HSE06 hybrid DFT run on 4H-SiC, pair made of a Si-site vacancy and a vanadium-for-Si substitution, 4H polytype, charge -2, spin 1/2, on the hexagonal site of Si and the quasi-cubic site of Si, about C1 symmetry, nucleus: V with 4 C at 1.77 to 2.08 Å, part of the defect, 4.38 Å from the atom with the most spin (remark: the ground state is unsure) finished: spin density integrated over the atom's Voronoi cell = -0.075 electrons, spin-up minus spin-down s occupation in the atom's PAW sphere = -0.001 electrons, Nd↑ − Nd↓ in the atom's PAW sphere = -0.074 electrons
r2SCAN on HSE06 geometries run on rutile TiO2 [P42/mnm], Mo on Ti's site, charge 0, spin 1, about C2h symmetry, nucleus: O with 2 Ti at 1.89 to 1.95 Å and 1 Mo at 2.05 Å, 2.05 Å from the atom with the most spin, mean of 2 alike finished: spin density integrated over the atom's Voronoi cell = 0.065 electrons
r2SCAN on HSE06 geometries run on monoclinic HfO2 [P21/c], Ca on Hf's site next to N on O's site, charge 0, spin 1/2, on the O site with 3 Hf at a mean 2.08 Å, about C1 symmetry, nucleus: Hf with 7 O at 2.07 to 2.24 Å and 1 N at 2.28 Å, 2.28 Å from the atom with the most spin finished: spin density integrated over the atom's Voronoi cell = -0.010 electrons
r2SCAN on HSE06 geometries run on alpha-quartz SiO2, Sn_Si–Sn_Si center, charge -1, spin 1/2, about C1 symmetry, nucleus: Si with 4 O at 1.59 to 1.62 Å, 4.89 Å from the atom with the most spin (remark: a lower, rearranged state exists) finished: spin density integrated over the atom's Voronoi cell = 0.006 electrons
r2SCAN on HSE06 geometries run on zinc-blende SiGe [F-43m], Pd on Si's site, an ordered alloy, charge +1, spin 1/2, about C3v symmetry, nucleus: Ge with 3 Si at 2.39 to 2.42 Å and 1 Pd at 2.45 Å, 4.06 Å from the atom with the most spin, mean of 3 alike (remark: sensitive to the k-mesh) finished: spin density integrated over the atom's Voronoi cell = 0.034 electrons
PBEsol on HSE06 geometries run on α-Al2O3 [R-3c], Ga on Al's site next to La on Al's site, charge -1, spin 1/2, about C1 symmetry, nucleus: La with 10 O at 2.13 to 3.04 Å, part of the defect, 3.31 Å from the atom with the most spin (remark: this charge is never the stable one) finished: spin density integrated over the atom's Voronoi cell = 0.006 electrons
HSE06 hybrid DFT run on A-La2O3, V_O–Hf_La center, charge -2, spin 3/2, on the O site with 4 La at a mean 2.39 Å, about C3v symmetry, nucleus: Hf with 3 O at 2.02 Å, part of the defect, 3.41 Å from the atom with the most spin (remark: the ground state is unsure) finished: spin density integrated over the atom's Voronoi cell = 0.232 electrons, spin-up minus spin-down s occupation in the atom's PAW sphere = -0.006 electrons, integrated p spin density inside the atomic PAW sphere = 0.006 electrons, Nd↑ − Nd↓ in the atom's PAW sphere = 0.111 electrons
HSE06 hybrid DFT run on tetragonal SrTiO3 [I4/mcm], Tc_Ti center, charge +2, spin 1/2, about C1 symmetry, nucleus: Ti with 6 O at 1.89 to 2.01 Å, 3.94 Å from the atom with the most spin (remark: some of the distortion may be the host's own) finished: spin density integrated over the atom's Voronoi cell = 0.003 electrons, Nd↑ − Nd↓ in the atom's PAW sphere = 0.003 electrons
HSE06 hybrid DFT run on hafnon (HfSiO4), P_Si–La_Hf center, charge -1, spin 1/2, about C1 symmetry, nucleus: La with 8 O at 2.31 to 2.49 Å, part of the defect, 3.84 Å from the atom with the most spin (remark: this charge is never the stable one) finished: spin density integrated over the atom's Voronoi cell = 0.001 electrons
r2SCAN on HSE06 geometries run on wurtzite AlN, C_N–B_Al center, charge 0, spin 1/2, about C1 symmetry, nucleus: C with 1 B at 1.65 Å and 3 Al at 2.00 to 2.10 Å, part of the defect and with the most spin finished: spin density integrated over the atom's Voronoi cell = 0.612 electrons
DD-PBE0 on HSE06 geometries run on zinc-blende GaP, Si_Ga–Si_Ga center, charge +1, spin 1/2, about C2v symmetry, nucleus: P with 1 Si at 2.27 Å and 3 Ga at 2.37 to 2.39 Å, 2.27 Å from the atom with the most spin, mean of 2 alike finished: spin density integrated over the atom's Voronoi cell = 0.071 electrons
DD-PBE0 on HSE06 geometries run on zinc-blende GaAs [F-43m], Ti_i center, charge +1, spin 3/2, about Td symmetry, nucleus: Ga with 4 As at 2.45 to 2.46 Å, 8.39 Å from the atom with the most spin, mean of 24 alike finished: spin density integrated over the atom's Voronoi cell = 0.002 electrons
r2SCAN on HSE06 geometries run on zinc-blende InP [F-43m], Ga on P's site, charge -1, spin 1/2, about C1 symmetry, nucleus: In with 3 P at 2.55 to 2.58 Å and 1 Ga at 2.68 Å, 2.68 Å from the atom with the most spin finished: spin density integrated over the atom's Voronoi cell = 0.192 electrons
HSE06 hybrid DFT run on sinoite (Si2N2O), P_Si–Al_Si center, charge +1, spin 1/2, about C1 symmetry, nucleus: Si with 1 O at 1.62 Å and 3 N at 1.70 to 1.76 Å, 1.76 Å from the atom with the most spin finished: spin density integrated over the atom's Voronoi cell = -0.002 electrons, spin-up minus spin-down s occupation in the atom's PAW sphere = -0.003 electrons, integrated p spin density inside the atomic PAW sphere = -0.008 electrons, Nd↑ − Nd↓ in the atom's PAW sphere = 0.003 electrons
DD-PBE0 on HSE06 geometries run on β-Si3N4 [P63/m], Pd on Si's site, charge -2, spin 1, about Cs symmetry, nucleus: Pd with 4 N at 2.03 to 2.06 Å, part of the defect and with the most spin finished: spin density integrated over the atom's Voronoi cell = 1.262 electrons
PBEsol on HSE06 geometries run on monoclinic ZrO2, Sr_Zr–Nb_Zr center, charge -2, spin 1/2, about C1 symmetry, nucleus: Zr with 7 O at 1.99 to 2.31 Å, 3.92 Å from the atom with the most spin finished: spin density integrated over the atom's Voronoi cell = 0.037 electrons